DFT-PBEsol predicts that NaKSe [Cmme] has a crystal density of 2.286 g/cm³, an average nearest-neighbor distance ⟨d<sub>NN</sub>⟩ of 2.995 angstrom, an a-axis lattice constant of 7.063 angstrom, a unit-cell parameter b of 7.734 angstrom, a c lattice constant of 7.503 angstrom and a K-site bond length averaged over the 2 nearest neighbours of 3.034 angstrom.
DFT (r2SCAN) gives BeMg4Se3Te2 [Imm2] a crystal density of 3.691 g/cm³, an average nearest-neighbor distance ⟨d<sub>NN</sub>⟩ of 2.562 angstrom, an a-axis lattice constant of 4.189 angstrom, a unit-cell parameter b of 4.225 angstrom, a c lattice constant of 30.42 angstrom and a Mg-site bond length averaged over the 4 nearest neighbours of 2.640 angstrom.
r²SCAN+D3(BJ) gives GeSnS<sub>2</sub>Se<sub>2</sub> [Cm] a crystal density of 4.983 g/cm³, an average nearest-neighbor distance ⟨d<sub>NN</sub>⟩ of 2.508 angstrom, an a-axis lattice constant of 13.58 angstrom, a unit-cell parameter b of 3.627 angstrom, a c lattice constant of 6.290 angstrom and a β (conventional cell) of 117.2 deg.
DFT (r2SCAN) predicts that Cu<sub>2</sub>CoTiSe<sub>4</sub> [I-42m] has a crystal density of 5.278 g/cm³, an average nearest-neighbor distance ⟨d<sub>NN</sub>⟩ of 2.409 angstrom, an a-axis lattice constant of 5.614 angstrom, a c lattice constant of 10.98 angstrom and a Ti-site bond length averaged over the 4 nearest neighbours of 2.428 angstrom.
DFT-PBEsol predicts that Sc3In3TiSe8 [R-3m] has a crystal density of 5.248 g/cm³, an average nearest-neighbor distance ⟨d<sub>NN</sub>⟩ of 2.712 angstrom, an a-axis lattice constant of 7.553 angstrom, a c lattice constant of 22.27 angstrom and a Ti-site bond length averaged over the 6 nearest neighbours of 2.590 angstrom.
DFT-PBEsol predicts that Nb<sub>2</sub>Ga<sub>3</sub> [Cmcm] has a crystal density of 8.147 g/cm³, an average nearest-neighbor distance ⟨d<sub>NN</sub>⟩ of 2.518 angstrom, an a-axis lattice constant of 3.327 angstrom, a unit-cell parameter b of 24.42 angstrom, a c lattice constant of 3.963 angstrom and a mean distance between the Nb site and its first-shell neighbors of 2.878 angstrom.
DFT (r2SCAN) predicts that HfTiTl<sub>4</sub>Al<sub>6</sub> [Amm2] has a crystal density of 8.079 g/cm³ and an average nearest-neighbor distance ⟨d<sub>NN</sub>⟩ of 2.769 angstrom.
hybrid DFT (HSE06) gives Cs<sub>2</sub>Li<sub>2</sub>HfS<sub>4</sub> [C222] a crystal density of 3.701 g/cm³, an average nearest-neighbor distance ⟨d<sub>NN</sub>⟩ of 2.694 angstrom, an a-axis lattice constant of 6.157 angstrom, a unit-cell parameter b of 13.92 angstrom, a c lattice constant of 6.142 angstrom and a Li-site bond length averaged over the 4 nearest neighbours of 2.540 angstrom.
DFT (r2SCAN) gives TaNbBiO<sub>7</sub>F [Amm2] a crystal density of 7.285 g/cm³, an average nearest-neighbor distance ⟨d<sub>NN</sub>⟩ of 2.013 angstrom, an a-axis lattice constant of 3.889 angstrom, a unit-cell parameter b of 6.468 angstrom, a c lattice constant of 11.13 angstrom and a Bi-site bond length averaged over the 6 nearest neighbours of 2.059 angstrom.
DFT-PBEsol gives CsSmO2 [No. 166] a crystal density of 6.930 g/cm³, an average nearest-neighbor distance ⟨d<sub>NN</sub>⟩ of 2.536 angstrom, an a-axis lattice constant of 3.594 angstrom, a c lattice constant of 20.26 angstrom and a Cs-site bond length averaged over the 6 nearest neighbours of 3.062 angstrom.
DFT (r2SCAN) predicts that ordered Pd<sub>2</sub>Ge<sub>0.5</sub>Si<sub>0.5</sub> [P4/mmm] has a crystal density of 9.149 g/cm³, an average nearest-neighbor distance ⟨d<sub>NN</sub>⟩ of 2.474 angstrom, an a-axis lattice constant of 3.968 angstrom, a c lattice constant of 6.067 angstrom and a Pd-site bond length averaged over the 4 nearest neighbours of 2.498 angstrom.
DFT (r2SCAN) gives Ag<sub>2</sub>HgSiSe<sub>2</sub>Te<sub>2</sub> [Cm] (Cm chemical order, 50% hetero-pairs) a crystal density of 6.215 g/cm³, an average nearest-neighbor distance ⟨d<sub>NN</sub>⟩ of 2.500 angstrom, an a-axis lattice constant of 12.26 angstrom, a unit-cell parameter b of 8.659 angstrom, a c lattice constant of 8.633 angstrom and a β (conventional cell) of 90.02 deg.
r²SCAN+D3(BJ) gives ZnSnO<sub>2</sub> [Imma] a crystal density of 5.423 g/cm³, an average nearest-neighbor distance ⟨d<sub>NN</sub>⟩ of 2.047 angstrom, an a-axis lattice constant of 5.420 angstrom, a unit-cell parameter b of 5.513 angstrom, a c lattice constant of 8.859 angstrom and a Zn-site bond length averaged over the 4 nearest neighbours of 1.995 angstrom.
DFT (r2SCAN) gives LiRuC<sub>2</sub>O<sub>6</sub> [R-3] a crystal density of 4.109 g/cm³, an average nearest-neighbor distance ⟨d<sub>NN</sub>⟩ of 1.447 angstrom, an a-axis lattice constant of 4.635 angstrom, a c lattice constant of 14.86 angstrom and a Ru-site bond length averaged over the 6 nearest neighbours of 2.059 angstrom.
DFT-PBEsol gives Cd<sub>3</sub>STe<sub>2</sub> [P1] a crystal density of 6.356 g/cm³, an average nearest-neighbor distance ⟨d<sub>NN</sub>⟩ of 2.643 angstrom, an a-axis lattice constant of 4.375 angstrom, a unit-cell parameter b of 7.486 angstrom and a c lattice constant of 10.85 angstrom.
DFT-PBEsol gives VSnO<sub>4</sub> [Pmn2<sub>1</sub>] a crystal density of 5.335 g/cm³, an average nearest-neighbor distance ⟨d<sub>NN</sub>⟩ of 1.929 angstrom, an a-axis lattice constant of 3.048 angstrom, a unit-cell parameter b of 9.690 angstrom, a c lattice constant of 4.925 angstrom and a Sn-site bond length averaged over the 6 nearest neighbours of 2.064 angstrom.